Formula  Symmetry  Theory  Result
Au4 In1 Sr3  Immm, orthorhombic  r2SCAN meta-GGA  Sr 4d PDOS at EF (states/eV/Sr atom) 0.49; Au 5d PDOS at EF (states/eV/Au atom) 0.048; In 5s PDOS at EF (states/eV/In atom) 0.074; In 5p PDOS at EF (states/eV/In atom) 0.67
CaYAg2  P4/mmm  r2SCAN meta-GGA  Ca 3d PDOS at EF (states/eV/Ca atom) 0.49; Y 4d PDOS at EF (states/eV/Y atom) 1.27; Ag 4d PDOS at EF (states/eV/Ag atom) 0.056